Q: What does transition-state theory on rev-vdW-DF2//r2SCAN+rVV10 give for tetrakis(tert-butoxo)hafnium adsorbed on 4H-SiC(0001) surface with one OH group bonded to each topmost Si (1.80 nm² cell) (remark: not checked against measurements; on the hexagonally stacked one of this polytype's two terraces)?
A: The log10 of the rate constant of molecular desorption in s⁻¹ (150 °C) is 12.1.

Q: What does transition-state theory on ωB97M-V//r2SCAN+rVV10 give for trichloro(cyclopentadienyl)hafnium adsorbed on a full inhibitor layer of aniline (bound by aniline + OH* → C6H6N* + H2O; 4.2 per nm²) on amorphous HfO2 with 6.7×10¹⁴ OH/cm² (1.19 nm² cell) (remark: not checked against measurements; one patch of a glass that a learned potential made; with estimated vibrations)?
A: The log10 of the rate constant of molecular desorption in s⁻¹ (150 °C) is 10.9, the log10 of the rate constant of molecular desorption in s⁻¹ (250 °C) is 12.2 and the log10 of the rate constant of molecular desorption in s⁻¹ (350 °C) is 13.1.

Task: estimate the transition-state theory on rev-vdW-DF2//r2SCAN+rVV10 result for tetrakis(dimethylamido)hafnium adsorbed on a full inhibitor layer of aniline (bound by aniline → C6H6N* + ½ H2; 3.7 per nm²) on bare Cu(110) (1.08 nm² cell) (remark: not checked against measurements; with estimated vibrations).
Answer: log10 of the rate constant of molecular desorption in s⁻¹ (150 °C) 12.6

Task: estimate the transition-state theory on r2SCAN+rVV10 result for MoCl5 adsorbed on a full inhibitor layer of (dimethylamino)dimethyl(3,3,3-trifluoropropyl)silane (bound by SiMe2(C2H4CF3)(NMe2) + H* → SiC5H10F3* + C2H7N; 1.8 per nm²) on amorphous Al2O3 with 7.2 OH per nm² (1.11 nm² cell) (remark: not checked against measurements; one patch of a glass that a learned potential made; the slab has a lower form; with estimated vibrations).
Answer: log10 of the rate constant of molecular desorption in s⁻¹ (250 °C) 11.5

Q: What does transition-state theory on rev-vdW-DF2//r2SCAN+rVV10 give for H2O adsorbed on a full inhibitor layer of butylamine (bound by BuNH2 → C4H10N* + ½ H2; 6.1 per nm²) on W(110) (clean surface) (1.48 nm² cell) (remark: r2SCAN+rVV10 missed its lab check on layers' densities and losses)?
A: The log10 of the rate constant of molecular desorption in s⁻¹ (150 °C) is 12.8, the log10 of the rate constant of molecular desorption in s⁻¹ (250 °C) is 12.8, the log10 of the rate constant of molecular desorption in s⁻¹ (350 °C) is 12.7 and the log10 of the rate constant of molecular desorption in s⁻¹ (450 °C) is 12.7.

Task: estimate the transition-state theory on rev-vdW-DF2//r2SCAN+rVV10 result for H2 adsorbed on β-Si3N4(0001) with 6.0 OH and 6.0 NH per nm², carrying the product of Mo(cht)(CO)3 → Mo(cht)(CO)2* + CO (1.50 nm² cell) (remark: not checked against measurements; the precursor's own reaction is doubtful; the slab has a lower form).
Answer: log10 of the rate constant of molecular desorption in s⁻¹ (150 °C) 12.9, log10 of the rate constant of molecular desorption in s⁻¹ (250 °C) 12.8, log10 of the rate constant of molecular desorption in s⁻¹ (350 °C) 12.8 and log10 of the rate constant of molecular desorption in s⁻¹ (450 °C) 12.8

Q: What does transition-state theory on optB88-vdW//r2SCAN+rVV10 give for Mo(CO)6 adsorbed on α-cristobalite SiO2(101) with 4.9 OCH3 per nm² (1.63 nm² cell) (remark: not checked against measurements; a lower, reacted state exists)?
A: The log10 of the rate constant of molecular desorption in s⁻¹ (150 °C) is 10.6, the log10 of the rate constant of molecular desorption in s⁻¹ (250 °C) is 11.8 and the log10 of the rate constant of molecular desorption in s⁻¹ (350 °C) is 12.6.

Task: estimate the transition-state theory on ωB97M-V//r2SCAN+rVV10 result for tetrakis(dimethylamido)hafnium adsorbed on a full inhibitor layer of (dimethylamino)trimethylsilane (bound by SiMe3(NMe2) + H* → SiC3H9* + C2H7N; 2.5 per nm²) on a-Si2N2O with mixed termination (1.7 NH2 + 3.4 OH + 3.4 NH per nm²) (1.18 nm² cell) (remark: not checked against measurements; one patch of a glass that a learned potential made; the slab has a lower form; with estimated vibrations).
Answer: log10 of the rate constant of molecular desorption in s⁻¹ (150 °C) 10.4 and log10 of the rate constant of molecular desorption in s⁻¹ (250 °C) 12.1

Task: estimate the transition-state theory on rev-vdW-DF2//r2SCAN+rVV10 result for tricarbonyl(2,3-dimethylbutadiene)ruthenium adsorbed on (NH2 + H)/Si(100)-(2×1) (1 NH2 and 1 H per dimer, all NH2 on the same side of the row) (1.18 nm² cell) (remark: not checked against measurements).
Answer: log10 of the rate constant of molecular desorption in s⁻¹ (150 °C) 12.5

Task: estimate the transition-state theory on rev-vdW-DF2//r2SCAN+rVV10 result for HfCl4 adsorbed on a full inhibitor layer of 1-hexene (bound by BuCHCH2 → C6H11* + ½ H2; 4.4 per nm²) on Ru(0001) (clean surface) (1.57 nm² cell) (remark: not checked against measurements; with estimated vibrations).
Answer: log10 of the rate constant of molecular desorption in s⁻¹ (150 °C) 12.8

Task: estimate the transition-state theory on r2SCAN+rVV10 result for (ethylcyclopentadienyl)(pyrrolyl)ruthenium adsorbed on a full inhibitor layer of butanethiol (bound by BuSH → C4H9S* + ½ H2; 5.6 per nm²), less one molecule per cell, on pristine TiN(100) (1.78 nm² cell) (remark: not checked against measurements; the reference layer relaxed to a lower form; with estimated vibrations).
Answer: log10 of the rate constant of molecular desorption in s⁻¹ (150 °C) 12.6

Task: estimate the transition-state theory on rev-vdW-DF2//r2SCAN+rVV10 result for bis(cyclopentadienyl)cobalt adsorbed on a full inhibitor layer of butanethiol (bound by BuSH → C4H9S* + ½ H2; 6.1 per nm²), less one molecule per cell, on bare Co(0001) (1.47 nm² cell) (remark: not checked against measurements; its electronic state is in doubt; with estimated vibrations).
Answer: log10 of the rate constant of molecular desorption in s⁻¹ (150 °C) 12.6

Task: estimate the transition-state theory on rev-vdW-DF2//r2SCAN+rVV10 result for Mo(CO)6 adsorbed on a full inhibitor layer of HCOOH (bound by HCOOH → CHO2* + ½ H2; 7.2 per nm²), less one molecule per cell, on bare Mo(110) (1.54 nm² cell) (remark: not checked against measurements; with estimated vibrations).
Answer: log10 of the rate constant of molecular desorption in s⁻¹ (150 °C) 11.4

Q: What does transition-state theory on optB88-vdW//r2SCAN+rVV10 give for AsH3 adsorbed on germanium (100) surface, 2×1 dimer reconstruction, with one hydrogen atom on each dimer atom (1.28 nm² cell) (remark: not checked against measurements)?
A: The log10 of the rate constant of molecular desorption in s⁻¹ (150 °C) is 12.7 and the log10 of the rate constant of molecular desorption in s⁻¹ (250 °C) is 13.0.